Computed values

Formula	System	Theory	Remark	Result
baddeleyite-type HfO2	Ta-Mg pair (Ta_{Hf}–Mg_{Hf}), charge -2, spin 1/2, about C1 symmetry, nucleus: Hf with 7 O at 2.05 to 2.24 Å, 3.43 Å from the atom with the most spin	r²SCAN on HSE06 geometries	hardly checked against measurements for such a metal; the isotropic part lacks core polarization	isotropic ¹⁷⁷Hf hyperfine coupling a 20.1 MHz; axial ¹⁷⁷Hf hyperfine coupling b (A∥ = a + 2b) -0.27 MHz
α-cristobalite SiO2(101) with 4.9 single silanols per nm²	gain peak (mostly the O-H stretch of hydrogen-bonded OH bonded to Si) in the infrared difference spectrum (after less before, reacting groups only, field normal to the surface, 20 cm-1 line width) of the step O-H* + Ir(EtCp)(cod) → O-Ir(cod)* + EtCpH (cod = 1,5-cyclooctadiene), 1.6 nm² cell	r²SCAN+rVV10	such values missed their lab check in r2SCAN+rVV10; the product may have lower forms	harmonic wavenumber 3522 cm-1